DFT results

According to HSE, Ga substituting for Zn (site 1 of 2) in Sr2Zn2As3 (C2/m) (1 in 12) has a computed maximum bandgap in the neighbourhood of the Fermi energy of 0.487 eV and a computed electronic gap between occupied and empty levels of 0.000 eV.

According to GGA-PBEsol, GeRuSc2Si (No. 12) has a computed band-gap energy of 0.00 eV.

According to r²SCAN, the (100) face of BeHgS2 (No. 33) (t_film = 12.8 Å) has a surface energy per unit area of 0.36 J/m².

At the vdW-DF3-opt1 level, La4Sb3Bi (I4/mmm) shows a density of electronic states g(E) within roughly 0.4 eV on either side of the Fermi level of 0.193 states/eV per atom.

According to r2SCAN+rVV10, N substituting for O (NO) (site 1 of 2) in CaNi4O8 (No. 166) (1-in-16 replacement) has a net spin magnetic moment per cell of 3 Bohr magnetons and a max. atomic spin moment ms of 1.637 Bohr magnetons.

At the r²SCAN level, ZrS (P4/nmm) shows an E_form of -1.69 eV atom⁻¹.

According to r2SCAN+D4, Bi substituting for Te (BiTe) (site 3 of 3) in ordered Mg0.5Zn0.5S0.625Te0.375 (No. 156) (1-in-9 replacement) (remark: doubtful: the moment doesn't fit the electron count, so bands are partly filled on this k-mesh) has a computed electronic gap between occupied and empty levels of 0.000 eV.

According to AM05, Ca2Pt3Si4Ti (No. 115) has a density of electronic states g(E) within roughly 0.4 eV on either side of the Fermi level of 0.483 states/eV per atom.

At the optB88-vdW level, Bi substituting for Mo (BiMo) (site 2 of 3) in Mo3S2Se6Ti (No. 156) (1-in-12 replacement) shows a density of electronic states g(E) within roughly 0.4 eV on either side of the Fermi level of 0.306 states/eV per atom.

According to GGA-PBEsol, ordered Sr2AsCl0.5Br0.5 (No. 10) has an E_form of -1.67 eV atom⁻¹.

At the HSE06+D3 level, a sheet of Cu2S3Zr (No. 11) (layer number N = 1) shows an electron affinity of 4.40 eV.

According to r2SCAN+D3(BJ)-ATM, Al2GaTi2Zn (No. 10) has a density of electronic states g(E) within roughly 0.4 eV on either side of the Fermi level of 0.436 states/eV per atom.

At the MACE-MPA-0 (machine-learned potential) level, Al5Pt4Rh (No. 83) (remark: doubtful: it relaxed to a cell whose proportions differ from the given one's by over 8%) shows an elastic stiffness coefficient c44 of 69.24 GPa, a polycrystalline Poisson's ratio ν (Hill average) of 0.364, a longitudinal acoustic velocity (polycrystalline average) of 4.970 km s⁻¹, a polycrystalline transverse sound velocity of 2.299 km s⁻¹ and a ΘD (elastic) of 317.2 K.

At the HSE level, the (100) face of Rh2SnY (No. 139) (t_film = 8.9 Å) shows a density of electronic states g(E) within roughly 0.2 eV on either side of the Fermi level of 0.247 states/eV per atom.

According to r²SCAN, La2Zn2In3 (P21/m) (remark: doubtful: the average over energy may be far from the value at the Fermi level itself, and can even change the other way) has a density of electronic states g(E) within roughly 0.4 eV on either side of the Fermi level of 0.412 states/eV per atom.

At the vdW-DF2 level, a neutral Zr monovacancy (VZr) (site 1 of 2) in C5Ta2WZr2 (No. 8) (supercell size: 30 atoms) shows a density of electronic states g(E) within roughly 0.4 eV on either side of the Fermi level of 0.247 states/eV per atom.

According to HISS, the (100) surface of YInV2O8 (I-4m2) (10.5 Å film) has an ionisation energy of 9.07 eV.

At the HISS+SOC level, the (001) face of LuNbO4 (No. 12) (t_film = 13.5 Å) shows a computed lowest direct band-gap energy E_dir of 6.001 eV.

At the r²SCAN level, Mn substituting for Mg (MnMg) in Ge2MgRu2 (No. 139) (1-in-5 replacement) shows a density of electronic states g(E) within roughly 0.4 eV on either side of the Fermi level of 0.354 states/eV per atom, a spin polarisation in the vicinity of the Fermi level of -7.87 %, a net spin magnetic moment per cell of 4.925 Bohr magnetons and a max. atomic spin moment ms of 4.637 Bohr magnetons.

At the BEEF-vdW level, C3Hf3N2Ti2 (No. 160) shows a density of electronic states g(E) within roughly 0.4 eV on either side of the Fermi level of 0.260 states/eV per atom.

According to DFT-LDA, Cu substituting for Ni (CuNi) in NiRu5 (No. 155) (1-in-4 replacement) (remark: doubtful: it includes the strain energy of another functional's geometry) has an energy of substitution of 0.56 eV.

According to GGA-PBEsol, the (10-10) surface of BaSr (P-3m1) (14.7 Å film) has a WF of 2.46 eV.

According to r²SCAN, Fe substituting for Cu in delafossite CuAlO2 (R-3m) (25% Fe) has a length of lattice vector a of 2.840 Å, a unit-cell parameter c of 17.06 Å and a change in average atomic volume of 0.341 %.

At the AM05 level, In substituting for Al (InAl) (next to 12 Al) in Al7Au (No. 225) (1-in-56 replacement) (remark: doubtful) shows a density of electronic states g(E) within roughly 0.4 eV on either side of the Fermi level of 0.377 states/eV per atom.